| Formula | Symmetry | Theory | Film extinction coefficient at 365 nm | Film n at 365 nm |
|---|---|---|---|---|
| Cu2ZnSiTe3S | Cm, #8 | r2SCAN+rVV10 with the gap of HSE06, with independent particles | 0.89 | 3.66 |
| Cu2HgSnTe3Se | Cm, #8 | r2SCAN+rVV10, with independent particles | 1.73 | 3.03 |
| Fe2BiO | I4_1/amd, #141 | r2SCAN, with independent particles | 2.82 | 1.38 |
| Sc2Fe3Ir | R-3m | r2SCAN, with independent particles | 2.90 | 2.45 |
| Zr3Sn4Sb2 | C2 | r2SCAN, with independent particles | 3.03 | 2.73 |
| Mn3As | Cmcm, #63 | r2SCAN, with independent particles | 2.25 | 2.86 |
| LaZnTl | P6_3/mmc, #194 | r2SCAN, with independent particles | 2.24 | 2.66 |
| LaZnGa | P6_3/mmc, #194 | r2SCAN, with independent particles | 1.92 | 2.21 |
| ordered Hf0.25Zr0.75N | Pm-3m, #221 | r2SCAN, with independent particles | 0.62 | 0.86 |
| DyCdGa | P-62m | r2SCAN, with independent particles | 3.01 | 2.25 |
| Sc2BiSb | R-3m | r2SCAN, with independent particles | 2.57 | 2.75 |
| FeB2 | Pnma, #62 | r2SCAN with the gap of HSE06, with independent particles | 2.70 | 3.57 |
| NbS2 | P-6m2, #187 | r2SCAN+rVV10, with independent particles | 1.40 | 2.96 |
| YCuSi | P6_3/mmc, #194 | r2SCAN, with independent particles | 1.65 | 2.70 |
| Hf4Fe2In5 | P2/m, #10 | r2SCAN, with independent particles | 2.97 | 2.86 |
| CaPtP | Pmc2_1, #26 | r2SCAN+rVV10, with independent particles | 1.94 | 2.63 |
| cubic KTaO3 | - | r2SCAN with the gap of HSE06, with independent particles | 0.00 | 2.34 |
| TbScGe | I4/mmm, #139 | r2SCAN, with independent particles | 1.91 | 2.35 |
| YMoO3 | Pnma, #62 | r2SCAN+U with the gap of HSE06, with independent particles | 0.22 | 2.66 |
| Ho2AlS | Cmcm, #63 | r2SCAN+rVV10, with independent particles | 1.38 | 1.98 |
| MoO(PO4) | P4/n | r2SCAN+rVV10 with the gap of HSE06, with independent particles | 0.22 | 2.08 |
| Co2Ni4Cu | R-3m, #166 | r2SCAN, with independent particles | 3.21 | 1.53 |
| ScCoGe | Pnma, #62 | r2SCAN, with independent particles | 2.18 | 2.69 |
| La2Ti2O7 pyrochlore | - | r2SCAN with the gap of HSE06, with independent particles | 0.00 | 2.47 |